Q: What does LDA give for BrMoSb in P-6m2?
A: The energy of formation is 0.02 eV/atom.

Task: estimate the GGA-PBEsol result for BaMnSb2 in I4/mmm.
Answer: energy of formation -0.52 eV/atom